gaseous Si3Cl8 (name: octachlorotrisilane) was studied in G0W0@ωB97X-D3(BJ)//ωB97X-D3(BJ), where its electron binding energy of occupied level 13, numbered downward from the highest with degenerate levels taken together equals 19.0 eV.